Simulation summary

NbBe$_2$B$_2$ (No. 139) by derived from VASP (r²SCAN) and from harmonic phonons (PBEsol) -> harmonic volumetric specific heat at 298 K calculated with PBEsol 3.04 MJ/(m³·K)